Computed values

According to r²SCAN+rVV10, AgMnInTe3 (space group Cm) has a r.m.s. amplitude of vibration of indium parallel to the a axis at 298 K of 0.139 angstrom, an rms displacement u_rms of In along [010] at T = 298 K of 0.138 angstrom, an In c-axis RMS displacement at 298 K of 0.143 angstrom, a r.m.s. amplitude of vibration of tellurium parallel to the a axis at 298 K of 0.137 angstrom, an rms displacement u_rms of Te along [010] at T = 298 K of 0.143 angstrom and a Te c-axis RMS displacement at 298 K of 0.137 angstrom.

According to r²SCAN with HSE06 band edges, Nb on Ti's site in TiO2-II (space group Pbcn) (in the growth that favours it most) (remark: further charges may be stable) has an energy of defect formation with the Fermi level at the gap centre of -1.26 eV.

At the DFT-HSE06 level, a sulfur vacancy defect (VS) in Ag2SnGeS4 (space group Pmn21) (4b (0.2, 0.19, 0.59)) (remark: further charges may be stable) shows a (+2/0) charge transition level above the VBM of 0.29 eV and a (+2/0) charge transition level below the CBM of 1.90 eV.

At the DFT-r2SCAN level, Ba5Zn4 (space group C2/m) shows a ρλ along the worst axis of 147 ×10⁻¹⁶ Ω m².

According to r²SCAN + spin-orbit coupling, Mn2ZnC (space group P63/mmc) has a Mn orbital moment for magnetization along the c axis of 0.013 μ_B and a manganese orbital moment m_orb for S ∥ a of 0.012 μ_B.

At the r²SCAN+U level, EuPdPb2 (space group Cmcm) shows a Weiss constant θ of -0.28 K.

According to r²SCAN+U, a configurationally random alloy of Mg(VxAl1−x)2O4 (x = 0.625) (space group I41/a) has an Ω (regular solution model) of 0.187 eV per shared site, a net spin magnetic moment per atom of 0.00 μB/atom and a (V − V_Vegard)/V_Vegard of 0.3 %.

At the DFT-r2SCAN level, HfTi2Pd4Sb4 (space group I-42m) (remark: signs depend on the cell's orientation) shows an ionic contribution to the Pockels coefficient r41 of -0.50 pm/V and an ionic contribution to the Pockels coefficient r63 of -0.60 pm/V.

At the r²SCAN + spin-orbit coupling level, CrFe3Rh12 (space group P4/mmm) shows a Cr orbital moment for magnetization along the c axis of 0.010 μ_B and a chromium orbital moment m_orb for S ∥ a of 0.004 μ_B.

According to DFT-r2SCAN, BaMg2PtGe (space group I4mm) has a Vzz at the Pt nucleus of -26.0 ×10²¹ V/m² and a platinum electric field gradient (EFG) asymmetry parameter of 0.00.

According to DFT-r2SCAN, WMnCoIr (space group Pmmm) has an Ir quadrupolar coupling constant CQ (absolute value) of 161 MHz and a highest Ir NQR frequency of 87.1 MHz.

At the HSE06 + spin-orbit coupling level, valence-band holes in SrPd3O4 (space group Pm-3n) shows a Seebeck coefficient at 900 K and a carrier concentration of 1e+18 cm⁻³ of -48 μV K⁻¹, a Seebeck coefficient at 900 K and a carrier concentration of 1e+19 cm⁻³ of -4 μV K⁻¹, a Seebeck coefficient at 900 K and a carrier concentration of 1e+20 cm⁻³ of 275 μV K⁻¹ and a Seebeck coefficient at 900 K and a carrier concentration of 1e+21 cm⁻³ of 204 μV K⁻¹.

At the DFT-r2SCAN level, Li2TaNbIr2Al2 (space group P-4m2) shows a Vzz at the Ir nucleus of 0.78 ×10²¹ V/m², an iridium electric field gradient (EFG) asymmetry parameter of 1 and an Ir quadrupolar coupling constant CQ (absolute value) of 15.3 MHz.

At the r²SCAN + spin-orbit coupling level, CrMnFeAl (space group R3m) shows a Cr orbital moment for magnetization along the c axis of -0.005 μ_B, a Mn orbital moment for magnetization along the c axis of 0.015 μ_B, a Fe orbital moment for magnetization along the c axis of 0.052 μ_B, a chromium orbital moment m_orb for S ∥ a of -0.017 μ_B, a manganese orbital moment m_orb for S ∥ a of 0.015 μ_B and an iron orbital moment m_orb for S ∥ a of 0.046 μ_B.

According to DFT-r2SCAN, YAuGa (space group C2/m) has an yttrium electric field gradient (EFG) asymmetry parameter of 0.24, a Vzz at the Au nucleus of 23.2 ×10²¹ V/m², a gold electric field gradient (EFG) asymmetry parameter of 0.09, an Au quadrupolar coupling constant CQ (absolute value) of 306 MHz and a highest Au NQR frequency of 153 MHz.

At the DFT-r2SCAN level, Sr3PtGa2 (space group Pnma) shows a Vzz at the Pt nucleus of 22.5 ×10²¹ V/m² and a platinum electric field gradient (EFG) asymmetry parameter of 0.19.

According to DFT-r2SCAN, Fe2PtAu (space group Pmmm) has an Au quadrupolar coupling constant CQ (absolute value) of 109 MHz and a highest Au NQR frequency of 57.0 MHz.

According to r²SCAN+rVV10, Au-197 Mossbauer data on CsCdAuS2 (space group Cmme) has an Au Mössbauer ΔEQ of -5.85 mm/s, a Vzz at the Au nucleus of -53.7 ×10²¹ V/m² and a gold electric field gradient (EFG) asymmetry parameter of 0.41.

At the r²SCAN+rVV10 level, BaHgPaCl6 (space group P-31c) shows a Vzz at the Hg nucleus of 1.57 ×10²¹ V/m² and a mercury electric field gradient (EFG) asymmetry parameter of 0.00.

At the r²SCAN with HSE06 band edges level, substitutional silicon on the aluminum site (SiAl) in barium pentafluoroaluminate (space group P21/c) (4e (0.42, 0.61, 0.65), under optimal growth conditions for forming this defect) shows an energy of defect formation with the Fermi level at the gap centre of -0.59 eV.

At the DFT-r2SCAN level, VSn2 (space group I4/mcm) shows a Neel temperature of 1230 K, a T_ord (mean field) of 1680 K, a Weiss constant θ of -374 K, an energy span of the magnon dispersion of 450 meV and a maximum magnon velocity of 110 km/s.

According to DFT-r2SCAN, Sr5Au2O8 (space group I4/mmm) has a Vzz at the Au nucleus of 18.2 ×10²¹ V/m², a gold electric field gradient (EFG) asymmetry parameter of 0.00, an Au quadrupolar coupling constant CQ (absolute value) of 240 MHz and a highest Au NQR frequency of 120 MHz.

According to r²SCAN with HSE06 band edges, substitutional aluminum on the zinc site (AlZn) in trirutile zinc tantalate (growth conditions giving the lowest defect formation energy) has an energy of defect formation with the Fermi level at the gap centre of -0.75 eV.

According to r²SCAN+rVV10 with HSE06 band edges, rhombohedral GeSb2Te4(0001) contacted by cubic Ir(111) (remark: this method failed a lab check: a barrier's change between two metals on one substrate) has a φBn of 0.01 eV and a φBp of 0.11 eV.

According to DFT-r2SCAN, Co3CrS4 (space group Cm) has a first-neighbor distance r(Cr–S) of 2.21 angstrom and a first-neighbor distance r(Co–S) of 2.24 angstrom.

At the r²SCAN + spin-orbit coupling level, MnAu3 (space group P4/mmm) shows a magnetocrystalline anisotropy constant of -1.15 MJ/m³ and a MAE of -0.49 meV per magnetic atom.

At the HSE06 + spin-orbit coupling level, valence-band holes in Sr2LaNbO6 (space group P21/c) (remark: The holes are so heavy that they may hop rather than move in bands, which the calculation assumes) shows a maximum S²σ/τ at 600 K of 20 ×10¹⁰ W/(m K² s) and a maximum S²σ/τ at 900 K of 21 ×10¹⁰ W/(m K² s).

According to r²SCAN with HSE06 band edges, Si on Mg's site in high-temperature clinoenstatite (MgSiO3) (space group C2/c) (site 4e at 0 0.1 0.25, in the growth that favours it most) (remark: further charges may be stable) has an E_form at the VBM (q = +1) of -0.58 eV.

According to r²SCAN+U, EuAl2As2O7 (space group R32) has a Curie temperature of 0.58 K, a T_ord (mean field) of 0.96 K, a Weiss constant θ of 0.96 K, an energy span of the magnon dispersion of 0.10 meV, a magnon stiffness of 0.21 meV Å² and an exchange stiffness coefficient of 0.00 pJ/m.

At the DFT-r2SCAN level, RbOsV2O8 (space group P-1) shows an E_f of -2.1 eV atom⁻¹.

At the r²SCAN + spin-orbit coupling level, Ni14RhGe (space group Amm2) shows a m_orb(Rh) for M ∥ b of 0.030 μ_B and a Rh orbital moment for magnetization along the c axis of 0.020 μ_B.

According to DFT-r2SCAN, OsPS (space group P21/c) has a Vzz at the Os nucleus of -19.5 ×10²¹ V/m², an osmium electric field gradient (EFG) asymmetry parameter of 0.11, an Os quadrupolar coupling constant CQ (absolute value) of 405 MHz and a highest Os NQR frequency of 203 MHz.